Calculated properties

Crystal, System, Functional, Remark, net charge on the attacked Al by Bader partitioning [e], Bader charge on the leaving O atom [e], q_Bader(Cl of the molecule) [e], q_Bader(transferred H) [e]
non-crystalline Al2O3, "reaction Al-O + HCl → Al-Cl + H-O of one molecule with one Al-O bond, product of attack at the Al of one AlO5 unit, on a typical 1.83 Å bond whose leaving O was shared by 3 Al at 98° and 107° to it", r2SCAN+rVV10, a learned potential made the glass; other bonds change too; the molecule falls apart with no barrier; the attacked bond doesn't fully break, 2.51, -1.53, -0.86, 0.64